Compound, Case, Theory, Remark, Result
"H-covered Ru(0001) (θ = 1 ML, fcc sites)", "N atom (in C11H24HfN3, which has no bond to the surface; bonded to H, 2 C and Hf) of reacted HfCp(NMe2)3 (turned into C11H24HfN3 (with H from the slab, with no bond to the surface)), adsorbate coverage of 0.99 per nm²", r²SCAN ΔSCF on r²SCAN+rVV10 geometries, "its lab check passed, but had no case like this; other products may be lower; the hole is probably overscreened in this small cell; a charge-transfer final state, so the main line may lie higher", "N 1s BE (vs. E_F, one-point calibration to experiment) 400.90 eV"
"dehydrated amorphous SiO2 with strained, exposed Si sites and 1.4 free OH/nm²", "N atom (bonded to 2 C, and to Si of the surface) of intact adsorbed 1,2,4-triazole, adsorbate coverage of 0.69 per nm²", HSE06 ΔSCF on r²SCAN+rVV10 geometries, "its lab check passed, but had no case like this; one small patch, and a learned potential made the glass; the surface is metastable, as it has a lower form", "N 1s core-level binding energy (CLBE, from the surface's pre-adsorption vacuum level, aligned to one measured peak) 407.43 eV"
a-HfO2 (6.7 OH/nm²), "N atom (in C8H25N4Sn; bonded to 2 C and Sn; accepting an H bond from O) of reacted Sn(NMe2)4 (turned into C8H25N4Sn (with H from the slab, on Hf and O)), adsorbate coverage of 0.84 per nm²", HSE06 ΔSCF on r²SCAN+rVV10 geometries, "its lab check passed, but had no case like this; one small patch, and a learned potential made the glass; other products may be lower", "N 1s core-level binding energy (CLBE, from the surface's pre-adsorption vacuum level, aligned to one measured peak) 402.91 eV"
(0001) face of beta-Si3N4 bearing 6.0 NH2 and 6.0 NH species per square nanometre, "N atom (in F5H5HfN3W; bonded to 3 H and Hf; donating an H bond to F, donating an H bond to N) of the adsorbed product of the step Hf-N-H* + WF6 → Hf-N-WF5* + HF (earlier: HfCl4 binds at N-H and loses Cl as HCl, then NH3 replaces the grafted group's Cl with NH2, releasing HCl (three times)), adsorbate coverage of 0.67 per nm²", r²SCAN ΔSCF on r²SCAN+rVV10 geometries, "its lab check passed, but had no case like this; the product may have lower forms", "N 1s core-level binding energy (CLBE, from the surface's pre-adsorption vacuum level, aligned to one measured peak) 403.95 eV; XPS chemical shift of N 1s from the substrate component 3.53 eV; initial-state contribution to the N 1s core-level shift relative to the substrate peak 2.12 eV; final-state contribution to the N 1s core-level shift relative to the substrate peak 1.41 eV"
Ir(111) with one fcc-bound O atom per four top-layer Ir atoms (2×2 periodicity), "N atom (bonded to 2 C and Hf; one of 2 alike) of intact adsorbed Hf(NMe2)4, adsorbate coverage of 0.98 per nm²", RPBE ΔSCF on r²SCAN+rVV10 geometries, "its lab check passed, but had no case like this", "N 1s BE (vs. E_F, one-point calibration to experiment) 397.48 eV"
clean W(110) surface, "N atom (in C6H15NSi; bonded to 2 C and Si, and to W of the surface) of reacted SiH3(NiPr2) (split into C6H16NSi (on W) and H (on W)), adsorbate coverage of 0.88 per nm²", RPBE ΔSCF on r²SCAN+rVV10 geometries, "its lab check passed, but had no case like this; other products may be lower", "N 1s BE (vs. E_F, one-point calibration to experiment) 398.61 eV"
TiN(111)/HfO2(001)/TiN(111) heterostructure with HfO2 in the monoclinic phase, N atom (bonded to 6 Ti at 2.05 to 2.13 Å; 1.1 Å into the electrode from the electrode's outer plane) in a stack, r²SCAN ΔSCF, atoms' shifts narrowly missed their lab check; one small model of the interface, "N 1s BE (vs. E_F, calibrated to one measured line) 397.56 eV; ΔBE (N 1s, vs. electrode-interior mean) 0.48 eV"
"OH- and H-passivated Si(100)-2×1 (one of each per dimer, OH lining one side of the row and H the other)", "N atom (in C6H19N3Sn; bonded to H, 2 C and Sn; donating an H bond to O) of reacted Sn(NMe2)4 (split into C6H19N3Sn (with H from the slab, on Si) and C2H6N (on Si)), adsorbate coverage of 0.85 per nm²", HSE06 ΔSCF on r²SCAN+rVV10 geometries, "its lab check passed, but had no case like this; other products may be lower", "N 1s core-level binding energy (CLBE, from the surface's pre-adsorption vacuum level, aligned to one measured peak) 404.40 eV"
"gaseous 1,3-dimethylimidazol-2-ylidene (IMe)", "N atom (bonded to 3 C; one of 2 alike), isolated gas-phase molecule", RPBE ΔSCF on r²SCAN+rVV10 geometries, -, "N 1s CEBE (vs. vacuum, calibrated to one measured line) 405.73 eV; nitrogen 1s core-electron binding energy shift (ΔCEBE) from N bonded to 3 H in gaseous NH3 0.21 eV"
hydroxylated (-111) surface of monoclinic ZrO2 with 4.5 bridging OH groups per nm², "N atom (in C6H6N; bonded to H and C, and to Zr of the surface) of the adsorbed product of the step OH* + aniline → NHPh* + H2O, adsorbate coverage of 0.75 per nm²", PBEsol ΔSCF on r²SCAN+rVV10 geometries, "its lab check passed, but had no case like this; the product may have lower forms", "N 1s core-level binding energy (CLBE, from the surface's pre-adsorption vacuum level, aligned to one measured peak) 402.09 eV"
pristine C54 TiSi2(001), "N atom (in N2; bonded to N, and to Ti of the surface) of reacted N2O (split into N2 (on Ti) and O (on Si and Ti)), adsorbate coverage of 0.64 per nm²", RPBE ΔSCF on r²SCAN+rVV10 geometries, "its lab check passed, but had no case like this; the thin slab distorts; the surface is metastable, as it has a lower form; other products may be lower", "N 1s BE (vs. E_F, one-point calibration to experiment) 399.78 eV"
0.5 ML O(3-fold hollow)/Mo(110)-(2×1), "N atom (in C2H6N; bonded to 2 C, and to 2 Mo of the surface) of reacted ZrCp(NMe2)3 (split into C9H17N2Zr (on Mo and O) and C2H6N (on Mo)), adsorbate coverage of 0.89 per nm²", r²SCAN ΔSCF on r²SCAN+rVV10 geometries, "its lab check passed, but had no case like this; other products may be lower", "N 1s BE (vs. E_F, one-point calibration to experiment) 398.26 eV"
clean cubic TaN(100) in a distorted geometry, "N atom (in C6H15NSi; bonded to 2 C and Si, and to Ta of the surface) of reacted SiH3(NiPr2) (split into C6H16NSi (on N and Ta) and H (on Ta)), adsorbate coverage of 0.65 per nm²", RPBE ΔSCF on r²SCAN+rVV10 geometries, "its lab check passed, but had no case like this; the thin slab distorts; the surface is metastable, as it has a lower form; the slab is probably too thin, so it may be 0.4 eV off; other products may be lower", "N 1s BE (vs. E_F, one-point calibration to experiment) 399.10 eV; XPS chemical shift of N 1s from the substrate component 0.65 eV"
amorphous HfO2 capacitor with TaN(001) electrodes, N atom (bonded to 5 Ta at 2.22 to 2.45 Å and 1 Hf at 2.36 Å; in the electrode's outer plane) in a stack, LAK ΔSCF on r²SCAN geometries, atoms' shifts narrowly missed their lab check; one small model of the interface, "N 1s BE (vs. E_F, calibrated to one measured line) 397.42 eV; ΔBE (N 1s, vs. electrode-interior mean) -0.42 eV"
Si0.5Ge0.5(100)-2×1 with 1 ML of H (one on every dimer atom), "N atom (in C6H18N3Sn; bonded to 2 C and Sn; one of 3 alike) of reacted Sn(NMe2)4 (split into C6H18N3Sn (on Ge) and C2H6N (on Si)), adsorbate coverage of 0.82 per nm²", HSE06 ΔSCF on r²SCAN+rVV10 geometries, "its lab check passed, but had no case like this; one random arrangement of the alloy; other products may be lower", "N 1s core-level binding energy (CLBE, from the surface's pre-adsorption vacuum level, aligned to one measured peak) 402.32 eV"
amorphous Ta2O5 film with TiN(001) top and bottom electrodes and 5.2 × 10¹⁴ cm⁻² of extra oxygen, N atom (bonded to 6 Ti at 2.09 to 2.13 Å; 4.3 Å into the electrode from the electrode's outer plane) in a stack, PBEsol ΔSCF on r²SCAN geometries, atoms' shifts narrowly missed their lab check; one small model of the interface, "N 1s BE (vs. E_F, calibrated to one measured line) 397.47 eV; ΔBE (N 1s, vs. electrode-interior mean) 0.00 eV; initial-state component of the nitrogen 1s chemical shift from the mean peak position inside the electrode 0.00 eV; final-state (screening) contribution to the N 1s binding-energy shift, referenced to the electrode-interior average 0.00 eV"
pristine RuAl (110) facet, "N atom (in C4H12N2Si; bonded to 2 C and Si) of reacted SiH2(NMe2)2 (split into C4H12N2Si (on Al and Ru) and 2 × H (on Ru)), adsorbate coverage of 1.00 per nm²", PBEsol ΔSCF on r²SCAN+rVV10 geometries, "its lab check passed, but had no case like this; other products may be lower", "N 1s BE (vs. E_F, one-point calibration to experiment) 398.35 eV"
pristine AlN (10-10) facet, "surface N atom (bonded to 3 Al, and to Si of the adsorbate; 0.1 Å above the adsorbate-free surface's top heavy atom) beside reacted SiH(NMe2)3 (split into C4H13N2Si (on Al and N) and C2H6N (on Al)), adsorbate coverage of 1.08 per nm²", r²SCAN ΔSCF on r²SCAN+rVV10 geometries, "its lab check passed, but had no case like this; other products may be lower", "N 1s core-level binding energy (CLBE, from the surface's pre-adsorption vacuum level, aligned to one measured peak) 401.97 eV; XPS chemical shift of N 1s from the substrate component 0.86 eV; initial-state contribution to the N 1s core-level shift relative to the substrate peak 0.70 eV; final-state contribution to the N 1s core-level shift relative to the substrate peak 0.16 eV"
GaN(10-10) with one NH2 on each surface Ga atom and one H on each surface N atom, "surface N atom (bonded to 2 H and Ga; accepting 2 H bonds from N, donating an H bond to N; level with the surface's top heavy atom; one of 6 alike)", r²SCAN ΔSCF on r²SCAN+rVV10 geometries, "its lab check passed, but had no case like this", "N 1s CEBE (vs. vacuum, calibrated to one measured line) 401.96 eV; XPS chemical shift of N 1s from the substrate component 0.88 eV; initial-state contribution to the N 1s core-level shift relative to the substrate peak -0.54 eV; final-state contribution to the N 1s core-level shift relative to the substrate peak 1.42 eV"
clean CoSi2(111) surface with Si–Co–Si trilayer termination, "N atom (bonded to 2 C and Si, and to Si of the surface; one of 2 alike) of intact adsorbed SiH2(NMe2)2, adsorbate coverage of 0.91 per nm²", r²SCAN ΔSCF on r²SCAN+rVV10 geometries, "its lab check passed, but had no case like this; partly dissociated, with a bond stretched by over 18%", "N 1s BE (vs. E_F, one-point calibration to experiment) 398.68 eV"
a-InGaZnO4 (6.9 OH/nm²), "N atom (bonded to H and 2 C, and to Ga of the surface; donating an H bond to O) of intact adsorbed HNMe2, adsorbate coverage of 0.86 per nm²", PBEsol ΔSCF on r²SCAN+rVV10 geometries, "its lab check passed, but had no case like this; one small patch, and a learned potential made the glass; the surface is metastable, as it has a lower form", "N 1s core-level binding energy (CLBE, from the surface's pre-adsorption vacuum level, aligned to one measured peak) 405.03 eV"
h-BN on monolayer MoS2, mean line of the regular N atoms inside the h-BN in a stack, r²SCAN ΔSCF on HSE06+D3(BJ) geometries, one small model of the interface, "core-level N 1s binding energy (from the valence band maximum of monolayer MoS2, calibrated to one measured line) 396.49 eV"
pristine GaAs (110) facet, "N atom (in C6H18HfN3; bonded to 2 C and Hf; one of 2 alike) of the adsorbed product of the step Hf(NMe2)4 → Hf(NMe2)3* + NMe2*, adsorbate coverage of 0.74 per nm²", HSE06 ΔSCF on r²SCAN+rVV10 geometries, "its lab check passed, but had no case like this; the product may have lower forms", "N 1s core-level binding energy (CLBE, from the surface's pre-adsorption vacuum level, aligned to one measured peak) 403.20 eV"
Si(001) with an overlayer of Si2N2O, mean line of the regular N atoms inside the amorphous Si2N2O in a stack, PBEsol ΔSCF on HSE06 geometries, one small model of the interface, "N 1s core-level binding energy referenced to the Si VBM, calibrated against one measured line 397.77 eV"